When Ca2Zn2SiGe (space group #187) is calculated with HSE06, the formation energy from the elements is -0.51 eV per atom.
We ran RPA@r2SCAN on CaRhO6Br (space group P312) and found that its formation energy from the elements is -0.83 eV per atom.
We ran LDA on wurtzite ZnTe and found that its formation energy from the elements is -0.40 eV per atom. In experiments on ZnTe (F-43m), the formation enthalpy is -30 kcal/mol (298 K).
When beta-KrF2 (space group P42/mnm) is calculated with rVV10, the formation energy from the elements is -0.17 eV per atom. In experiments on KrF2 (solid), the formation enthalpy is 18.8 kJ/mol, or 0.0649 eV/atom (298 K).